compound  system  theory  molar entropy of the transition structure for elementary step 1 of 2 on the singlet PES relative to the separated reactants (298 K, 1 bar) [J/(mol K)]  ΔZPVE (TS minus isolated reactants, singlet PES, step 1 of 2) [kJ mol⁻¹]
vapor-phase silylation Pt(CH₃)₂(1,5-cod) + SiH₂Cl₂ → Pt(SiHCl₂)(CH₃)(1,5-cod) + CH₄  cod: 1,5-cyclooctadiene  ωB97X-D3(BJ)  -190.5  6.1
the gas-phase silylation Rh(acac)(cod) + SiH2Cl2 → Rh(SiHCl2)(cod) + Hacac  Hacac: acetylacetone (enol), acac: acetylacetonate, cod: 1,5-cyclooctadiene  ωB97X-D3(BJ)  -186.4  4.5